DFT results

α-cristobalite SiO2(101) with a single-silanol density of 4.9 nm⁻², reaction O-SiCl3* + N2H4 → O-SiCl2(NHNH2)* + HCl (co-reactant's ligand exchange; following O-H* + SiCl4 → O-SiCl3* + HCl; the grafted Si is bonded to one O of the surface), calculated in a cell of 1.63 square nanometers | transition-state theory on r2SCAN+rVV10 (remark: this method missed its lab check on barriers; a lower path may exist; the products lie above the transition state) | log10 of the rate of crossing the barrier in s⁻¹ (from the gas at 1 Torr, per free site, 300 °C) 4.7 | log10 of the rate of crossing the barrier in s⁻¹ (from the gas at 1 Torr, per free site, 400 °C) 4.1 | log10 of the rate constant of crossing the barrier in s⁻¹ (from the adsorbed state, 100 °C) 5.8 | log10 of the rate constant of crossing the barrier in s⁻¹ (from the adsorbed state, 200 °C) 7.1 | log10 of the rate constant of crossing the barrier in s⁻¹ (from the adsorbed state, 300 °C) 8.0 | log10 of the rate constant of crossing the barrier in s⁻¹ (from the adsorbed state, 400 °C) 8.6